tetragonal RuRhCo$_{2}$Al$_{4}$ [I4/mmm, No. 139], (001) in-plane biaxial strain of -1.5% by r2SCAN meta-GGA => lattice constant a 4.060 Å, lattice constant c 11.69 Å, density 7.405 g/cm³, mean distance to the nearest neighbour 2.486 Å, shortest distance from Ru to its first shell of neighbours 2.533 Å, longest distance from Ru to its first shell of neighbours 2.533 Å
cubic U$_{3}$As$_{4}$ [I$\bar{4}$3d, No. 220] by DFT (PBEsol) => volume 20.9 Å³ per atom